1. shorted metal-ferroelectric-metal structure of Pca2_1 Hf$_{0.5}$Zr$_{0.5}$O$_2$(001) with Mo(110) as top and bottom electrodes, 8 cation planes thick, ordered alloy, bcc Mo strained to fit the film, abrupt single-domain model, polarization counted from cubic fluorite, polarized from bottom to top, with one O moved from the film's outermost layer into the electrode at the bottom interface, one per 79 Å², neutral cell, planes counted from the interface that the polarization points away from: r²SCAN+rVV10 (remark: not checked against measurements; the moved atom left the layer that it was put in) out-of-plane polar cation–anion displacement in cation layer 2 0.27 Å, out-of-plane polar cation–anion displacement in cation layer 3 0.28 Å, out-of-plane polar cation–anion displacement in cation layer 4 0.29 Å, out-of-plane polar cation–anion displacement in cation layer 5 0.29 Å, out-of-plane polar cation–anion displacement in cation layer 6 0.29 Å, out-of-plane polar cation–anion displacement in cation layer 7 0.29 Å
2. wurtzite Al$_{0.67}$Sc$_{0.33}$N(0001) film sandwiched between two Pt(111) electrodes under short-circuit boundary conditions, 8 cation planes thick, ordered alloy with zigzag chains of the rarer cation, fcc Pt strained to fit the film, abrupt single-domain model, with 1/3 N removed for each outermost cation at its top interface, polarized away from the top interface, planes counted from the interface that the polarization points away from: r²SCAN+rVV10 (remark: not checked against measurements) out-of-plane polar cation–anion displacement in cation layer 2 0.51 Å, out-of-plane polar cation–anion displacement in cation layer 3 0.52 Å, out-of-plane polar cation–anion displacement in cation layer 4 0.53 Å, out-of-plane polar cation–anion displacement in cation layer 5 0.52 Å, out-of-plane polar cation–anion displacement in cation layer 6 0.52 Å, out-of-plane polar cation–anion displacement in cation layer 7 0.52 Å
3. MFM capacitor at V = 0 (film: Pca21 Hf$_{0.5}$Zr$_{0.5}$O$_2$ (001), both electrodes: VN (111) with V termination), 8 cation planes thick, ordered alloy, rock-salt VN strained to fit the film, abrupt single-domain model, polarization counted from cubic fluorite, planes counted from the interface that the polarization points away from: r²SCAN+rVV10 (remark: not checked against measurements) out-of-plane polar cation–anion displacement in cation layer 2 0.30 Å, out-of-plane polar cation–anion displacement in cation layer 3 0.31 Å, out-of-plane polar cation–anion displacement in cation layer 4 0.31 Å, out-of-plane polar cation–anion displacement in cation layer 5 0.31 Å, out-of-plane polar cation–anion displacement in cation layer 6 0.32 Å, out-of-plane polar cation–anion displacement in cation layer 7 0.32 Å
4. MFM capacitor at V = 0 (film: Pca21 Hf$_{0.5}$Zr$_{0.5}$O$_2$ (001), both electrodes: TiN (111) with Ti termination), 8 cation planes thick, ordered alloy, rock-salt TiN strained to fit the film, abrupt single-domain model, polarization counted from cubic fluorite, with 1/2 O added for each outermost cation at its top interface, polarized toward the top interface, planes counted from the interface that the polarization points away from: r²SCAN+rVV10 (remark: not checked against measurements) out-of-plane polar cation–anion displacement in cation layer 2 0.26 Å, out-of-plane polar cation–anion displacement in cation layer 3 0.27 Å, out-of-plane polar cation–anion displacement in cation layer 4 0.27 Å, out-of-plane polar cation–anion displacement in cation layer 5 0.27 Å, out-of-plane polar cation–anion displacement in cation layer 6 0.27 Å, out-of-plane polar cation–anion displacement in cation layer 7 0.26 Å
5. MFM capacitor at V = 0 (film: Pca21 Hf$_{0.5}$Zr$_{0.5}$O$_2$ (001), both electrodes: NbN (111) with Nb termination), 8 cation planes thick, ordered alloy, rock-salt NbN strained to fit the film, abrupt single-domain model, polarization counted from cubic fluorite, planes counted from the interface that the polarization points away from: r²SCAN+rVV10 (remark: not checked against measurements; an electrode reconstructed) out-of-plane polar cation–anion displacement in cation layer 2 0.24 Å, out-of-plane polar cation–anion displacement in cation layer 3 0.26 Å, out-of-plane polar cation–anion displacement in cation layer 4 0.26 Å, out-of-plane polar cation–anion displacement in cation layer 5 0.26 Å, out-of-plane polar cation–anion displacement in cation layer 6 0.26 Å, out-of-plane polar cation–anion displacement in cation layer 7 0.24 Å
6. shorted metal-ferroelectric-metal structure of Pca2_1 HfO$_2$(001) with Pt(111) as top and bottom electrodes, 8 cation planes thick, fcc Pt strained to fit the film, abrupt single-domain model, polarization counted from cubic fluorite, planes counted from the interface that the polarization points away from: r²SCAN+rVV10 (remark: not checked against measurements; the electrode is strained by up to 6.2%; an electrode reconstructed) out-of-plane polar cation–anion displacement in cation layer 2 0.30 Å, out-of-plane polar cation–anion displacement in cation layer 3 0.31 Å, out-of-plane polar cation–anion displacement in cation layer 4 0.31 Å, out-of-plane polar cation–anion displacement in cation layer 5 0.31 Å, out-of-plane polar cation–anion displacement in cation layer 6 0.32 Å, out-of-plane polar cation–anion displacement in cation layer 7 0.34 Å
7. shorted metal-ferroelectric-metal structure of Pca2_1 Hf$_{0.5}$Zr$_{0.5}$O$_2$(001) with W(110) as top and bottom electrodes, 8 cation planes thick, ordered alloy, bcc W strained to fit the film, abrupt single-domain model, polarization counted from cubic fluorite, with 1/6 O removed for each outermost cation at its top interface, polarized away from the top interface, planes counted from the interface that the polarization points away from: r²SCAN+rVV10 (remark: not checked against measurements) out-of-plane polar cation–anion displacement in cation layer 2 0.30 Å, out-of-plane polar cation–anion displacement in cation layer 3 0.31 Å, out-of-plane polar cation–anion displacement in cation layer 4 0.31 Å, out-of-plane polar cation–anion displacement in cation layer 5 0.31 Å, out-of-plane polar cation–anion displacement in cation layer 6 0.32 Å, out-of-plane polar cation–anion displacement in cation layer 7 0.32 Å
8. ferroelectric orthorhombic (Pca2_1) Hf$_{0.5}$Zr$_{0.5}$O$_2$(001) sandwiched between short-circuited Co-terminated CoSi$_2$(001) electrodes, 8 cation planes thick, ordered alloy, fluorite-type CoSi2 strained to fit the film, abrupt single-domain model, polarization counted from cubic fluorite, polarized from bottom to top, with one O vacancy in the outermost layer at the bottom interface, one per 53 Å², neutral cell, planes counted from the interface that the polarization points away from: r²SCAN+rVV10 (remark: not checked against measurements; the electrode is strained by up to 5.1%) out-of-plane polar cation–anion displacement in cation layer 2 0.36 Å, out-of-plane polar cation–anion displacement in cation layer 3 0.36 Å, out-of-plane polar cation–anion displacement in cation layer 4 0.37 Å, out-of-plane polar cation–anion displacement in cation layer 5 0.37 Å, out-of-plane polar cation–anion displacement in cation layer 6 0.38 Å, out-of-plane polar cation–anion displacement in cation layer 7 0.40 Å
9. a shorted capacitor of polar (Pca21) HfO2 (001) between N-ended VN(111) electrodes, 8 cation planes thick, rock-salt VN strained to fit the film, abrupt single-domain model, polarization counted from cubic fluorite, planes counted from the interface that the polarization points away from: r²SCAN+rVV10 (remark: not checked against measurements; an electrode reconstructed) out-of-plane polar cation–anion displacement in cation layer 2 0.36 Å, out-of-plane polar cation–anion displacement in cation layer 3 0.38 Å, out-of-plane polar cation–anion displacement in cation layer 4 0.37 Å, out-of-plane polar cation–anion displacement in cation layer 5 0.38 Å, out-of-plane polar cation–anion displacement in cation layer 6 0.39 Å, out-of-plane polar cation–anion displacement in cation layer 7 0.40 Å
10. shorted metal-ferroelectric-metal structure of Pca2_1 Hf$_{0.5}$Zr$_{0.5}$O$_2$(001) with Cu(111) as top and bottom electrodes, 8 cation planes thick, ordered alloy, fcc Cu strained to fit the film, abrupt single-domain model, polarization counted from cubic fluorite, planes counted from the interface that the polarization points away from: r²SCAN+rVV10 (remark: not checked against measurements) out-of-plane polar cation–anion displacement in cation layer 2 0.31 Å, out-of-plane polar cation–anion displacement in cation layer 3 0.32 Å, out-of-plane polar cation–anion displacement in cation layer 4 0.33 Å, out-of-plane polar cation–anion displacement in cation layer 5 0.33 Å, out-of-plane polar cation–anion displacement in cation layer 6 0.34 Å, out-of-plane polar cation–anion displacement in cation layer 7 0.37 Å
11. (001)-oriented polar orthorhombic ZrO$_2$ film (space group Pca2_1) between two short-circuited IrAl(110) electrodes, 8 cation planes thick, CsCl-type IrAl strained to fit the film, abrupt single-domain model, polarization counted from cubic fluorite, planes counted from the interface that the polarization points away from: r²SCAN+rVV10 (remark: not checked against measurements) out-of-plane polar cation–anion displacement in cation layer 2 0.29 Å, out-of-plane polar cation–anion displacement in cation layer 3 0.30 Å, out-of-plane polar cation–anion displacement in cation layer 4 0.31 Å, out-of-plane polar cation–anion displacement in cation layer 5 0.31 Å, out-of-plane polar cation–anion displacement in cation layer 6 0.32 Å, out-of-plane polar cation–anion displacement in cation layer 7 0.33 Å
12. MFM capacitor at V = 0 (film: Pca21 Hf$_{0.5}$Zr$_{0.5}$O$_2$ (001), both electrodes: TaC (111) with C termination), 8 cation planes thick, ordered alloy, rock-salt TaC strained to fit the film, single domain, polarization counted from cubic fluorite, planes counted from the interface that the polarization points away from: r²SCAN+rVV10 (remark: not checked against measurements; an electrode reconstructed; an interface reacted) out-of-plane polar cation–anion displacement in cation layer 2 0.30 Å, out-of-plane polar cation–anion displacement in cation layer 3 0.32 Å, out-of-plane polar cation–anion displacement in cation layer 4 0.32 Å, out-of-plane polar cation–anion displacement in cation layer 5 0.33 Å, out-of-plane polar cation–anion displacement in cation layer 6 0.33 Å, out-of-plane polar cation–anion displacement in cation layer 7 0.33 Å
13. a shorted capacitor of polar (Pca21) Hf0.5Zr0.5O2 (001) between RhAl(110) electrodes, 8 cation planes thick, ordered alloy, CsCl-type RhAl strained to fit the film, abrupt single-domain model, polarization counted from cubic fluorite, polarized from bottom to top, with one O moved from the film's outermost layer into the electrode at the top interface, one per 79 Å², neutral cell, planes counted from the interface that the polarization points away from: r²SCAN+rVV10 (remark: not checked against measurements; an electrode reconstructed; the defect is spread over several sites) out-of-plane polar cation–anion displacement in cation layer 2 0.29 Å, out-of-plane polar cation–anion displacement in cation layer 3 0.30 Å, out-of-plane polar cation–anion displacement in cation layer 4 0.31 Å, out-of-plane polar cation–anion displacement in cation layer 5 0.31 Å, out-of-plane polar cation–anion displacement in cation layer 6 0.32 Å, out-of-plane polar cation–anion displacement in cation layer 7 0.33 Å
14. shorted metal-ferroelectric-metal structure of Pca2_1 HfO$_2$(001) with Re(0001) as top and bottom electrodes, 8 cation planes thick, hcp Re strained to fit the film, abrupt single-domain model, polarization counted from cubic fluorite, planes counted from the interface that the polarization points away from: r²SCAN+rVV10 (remark: not checked against measurements; the electrode is strained by up to 5.3%) out-of-plane polar cation–anion displacement in cation layer 2 0.33 Å, out-of-plane polar cation–anion displacement in cation layer 3 0.33 Å, out-of-plane polar cation–anion displacement in cation layer 4 0.34 Å, out-of-plane polar cation–anion displacement in cation layer 5 0.34 Å, out-of-plane polar cation–anion displacement in cation layer 6 0.35 Å, out-of-plane polar cation–anion displacement in cation layer 7 0.35 Å
15. shorted metal-ferroelectric-metal structure of Pca2_1 Hf$_{0.5}$Zr$_{0.5}$O$_2$(001) with Ta(110) as top and bottom electrodes, 8 cation planes thick, ordered alloy, bcc Ta strained to fit the film, abrupt single-domain model, polarization counted from cubic fluorite, planes counted from the interface that the polarization points away from: r²SCAN+rVV10 (remark: not checked against measurements) out-of-plane polar cation–anion displacement in cation layer 2 0.30 Å, out-of-plane polar cation–anion displacement in cation layer 3 0.31 Å, out-of-plane polar cation–anion displacement in cation layer 4 0.31 Å, out-of-plane polar cation–anion displacement in cation layer 5 0.31 Å, out-of-plane polar cation–anion displacement in cation layer 6 0.32 Å, out-of-plane polar cation–anion displacement in cation layer 7 0.32 Å
16. MFM capacitor at V = 0 (film: Pca21 ZrO$_2$ (001), both electrodes: RuO$_2$ (100) with O termination), 8 cation planes thick, rutile RuO2 strained to fit the film, abrupt single-domain model, polarization counted from cubic fluorite, polarity named as it started, planes counted from the interface that the polarization points away from: r²SCAN+rVV10 (remark: not checked against measurements; the film's middle turned into the tetragonal phase; an electrode reconstructed) out-of-plane polar cation–anion displacement in cation layer 2 -0.01 Å, out-of-plane polar cation–anion displacement in cation layer 3 0.01 Å, out-of-plane polar cation–anion displacement in cation layer 4 0.01 Å, out-of-plane polar cation–anion displacement in cation layer 5 0.01 Å, out-of-plane polar cation–anion displacement in cation layer 6 0.01 Å, out-of-plane polar cation–anion displacement in cation layer 7 0.05 Å